Simulation summary

When the reaction P-O + H2 → P-H + H-O of one molecule with one P-O bond in B/P co-doped amorphous silica (3 B and 2 P per 14 Si, Si28B6P4O75 supercell) (at one 1.56 Å bond picked for a low transition state, with the attacked P bonded to 4 O, and the leaving O to 1 P and 1 Si at an angle of 152° to the bond, before the molecule comes) is calculated with r²SCAN+rVV10 (remark: the glass is a bond-switching model), the Bader charge of the attacked P is 3.77 e and the Bader charge of the leaving O is -1.61 e.
We ran r²SCAN+rVV10 on the reaction P-O + HF → P-F + H-O of one molecule with one P-O bond in phosphosilicate glass (P/Si molar ratio 0.125, simulated as Si32P4O74) (at one 1.57 Å bond picked as typical, with the attacked P bonded to 4 O, and the leaving O to 1 P and 1 Si at an angle of 132° to the bond, before the molecule comes) (remark: the glass is a bond-switching model) and found that its Bader charge of the attacked P is 3.76 e and its Bader charge of the leaving O is -1.59 e.